Calculated properties

formula & symmetry & case & functional & remark & mean phonon-defect scattering rate (0.5 THz) [ns⁻¹] & mean phonon-defect scattering rate (1.5 THz) [ns⁻¹] & mean phonon-defect scattering rate (2 THz) [ns⁻¹] \\
\hline
rhombohedral ZnInGaO$_{4}$ & R3m, #160 & substitutional Fe impurity at the Zn site, ordered model, charge +1, 5 unpaired electrons, no free-carrier scattering, 1e20 defects/cm³ & HSE06 (partly with r2SCAN force constants) + T-matrix and Boltzmann transport & the same calculation in r2SCAN missed its lab check on dopants that give free carriers; the defect's scattering is probably a little low; leaves out scattering by the defect's spin or reorientation; the real, disordered material conducts heat much less well & 0.0023 & 0.40 & 1.5 \\